Calculated properties

Q: What does HSE06 on r2SCAN geometries give for the recoil ejection of InF from the surface of surface of amorphous InGaZnO4, initially bare, with 7.7 HF per nm² added (outward normal recoil of the whole InF group, 3 In-O and 2 In-F bonds to the surface, In 1.80 Å below the highest atom, 1.16 nm² cell at 0 K) (remark: not checked against measurements; a learned potential made the glass)?
A: The energy required to fully detach neutral InF without re-optimisation of either fragment is 9.66 eV.

Task: estimate the r2SCAN result for the recoil ejection of WF from the surface of initially bare W(110), then modified (added F: 4.7 per nm²) (kick along the outward normal to the group WF as a whole with ligands that it shared with its neighbours, which has 10 W-W, 1 W-F and 1 F-W bonds to the surface and whose W lies 1.52 Å below the highest atom, 0.85 nm² cell at 0 K) (remark: this method missed its lab check on differences between elements' cohesive energies).
Answer: energy required to fully detach neutral WF without re-optimisation of either fragment 9.85 eV

Q: What does r2SCAN+rVV10 on r2SCAN geometries give for the recoil ejection of AlF from the surface of (111) surface of aluminum, initially bare, with 10.9 fluorine atoms added per square nanometer (AlF with 4 Al-F bonds to the surface given a translational kick straight out along the normal, its Al starting 1.55 Å under the highest atom, in a 0.83 nm² cell at 0 K) (remark: the same calculation in r2SCAN missed its lab check on differences between elements' cohesive energies)?
A: The energy required to fully detach neutral AlF without re-optimisation of either fragment is 7.95 eV.

Q: What does PBEsol on r2SCAN geometries give for the recoil ejection of F from the surface of (100) surface of molybdenum, initially bare, with 20.2 fluorine atoms added per square nanometer (primary knock-on atom F in the topmost position, 1 F–Mo bond to the slab, directed along the normal toward vacuum, 0.79 nm² cell, 0 K) (remark: the same calculation in r2SCAN missed its lab check on differences between elements' cohesive energies; may be of another electronic state than r2SCAN's; not converged with the k-mesh)?
A: The unrelaxed removal energy of neutral F (all atoms fixed) is 6.21 eV.

Task: estimate the r2SCAN+rVV10 on r2SCAN geometries result for the recoil ejection of SiF from the surface of Si(100)-(2×1), with one OH and one H on each dimer, and every OH on the same side of the row, then modified (OH replaced by F: 0.8 per nm²) (kick along the outward normal to the group SiF as a whole, which has 3 Si-Si bonds to the surface and whose Si lies 2.11 Å below the highest atom, 1.18 nm² cell at 0 K) (remark: the same calculation in r2SCAN missed its lab check on differences between elements' cohesive energies).
Answer: energy required to fully detach neutral SiF without re-optimisation of either fragment 6.57 eV

Q: What does PBEsol on r2SCAN geometries give for the recoil ejection of HfF from the surface of reconstructed clean monoclinic HfO2(001) in which each replaced O then gave way to 2 F, at 0.9 per nm² (collective kick of the HfF unit (shared ligands in) along the surface normal, outward, 5 Hf–O and 1 F–Hf bonds to the surface, Hf at −1.20 Å relative to the highest atom, 1.06 nm² cell, 0 K) (remark: not checked against measurements)?
A: The energy required to fully detach neutral HfF without re-optimisation of either fragment is 22.39 eV.